Computed values

1. CdIn2GeO6 (space group R3), Ne_i^× center, 40-atom supercell, referenced to the pure elements: SevenNet-l3i5 (machine-learned potential) defect formation energy 1.0 eV
2. WTiSiGe3 (space group C2), Si_Ge^× center (next to 7 Ge, 2 Si, 2 Ti and 3 W), 36-atom supercell, referenced to the pure elements: GGA-PBEsol defect formation energy -0.4 eV
3. Cd3HgTe4 (space group P3m1), (11-20)-oriented surface, 11.5 Å slab: HSE mean distance to the nearest neighbour 2.794 Å, distance between the film's outermost nuclei 9.625 Å, shortest distance between two atoms 2.746 Å
4. Ga2Al2NP3 (space group R3m), neutral Al-on-P antisite (next to 3 Al and 1 Ga), 32-atom cell: r²SCAN+D3(BJ) (remark: doubtful: the moment doesn't fit the electron count, so bands are partly filled on this k-mesh) net spin moment of the cell 0.654 μB, largest spin moment on one atom 0.100 μB
5. Rb2KTlI4 (space group P2/m), Li_i^× center, 32-atom simulation cell: HSE calculated widest gap near the Fermi level 2.849 eV, calculated gap between filled and empty levels 1.249 eV, net spin moment of the cell 1 μB, largest spin moment on one atom 0.226 μB
6. Au8Ag, (110) film, about 12 Å thick ({100} on the underlying cubic axes): mBEEF calculated band gap 0.0 eV
7. Mg3ZnO4 (space group Imm2), (100)-oriented surface, 7.0 Å slab: r²SCAN electron affinity 2.4 eV
8. ScHfN2 (space group P4/mmm), Zr_Hf center, 1-in-8 replacement: r²SCAN substitution energy 0.0 eV
9. Ni4GeSi (space group P4mm), Fe_Ni center (12-fold site), 1-in-16 replacement: HSE substitution energy 2.4 eV
10. ZnCd3Ga2N2O4 (space group P1): SevenNet-l3i5 (machine-learned potential) shear modulus (Hill average) 39.06 GPa, Young's modulus (Hill average) 105.8 GPa, highest zone-centre vibration of the computed cell 675.5 cm⁻¹, energy of mixing from Zn2GaNO2 and Cd2GaNO2 in the Cmc21 structure 6.731 meV/atom, Poisson's ratio (Hill average) 0.355, longitudinal speed of sound in a polycrystal 5.308 km/s
11. La2Sc3 (space group R-3m), (11-20)-oriented surface, 5.1 Å slab: r²SCAN+SOC density of states within about 0.2 eV of the Fermi level 1.684 states/eV per atom
12. RuPd3Si3Ge (space group Pm): vdW-DF-cx density of states within about 0.4 eV of the Fermi level 0.286 states/eV per atom, energy of mixing from RuPd3Ge4 and RuPd3Si4 in the Pm structure 14.78 meV/atom